Computed values

PBEsol predicts that YNbO4 [Cmmm] has an electron band mass of 0.83 mₑ.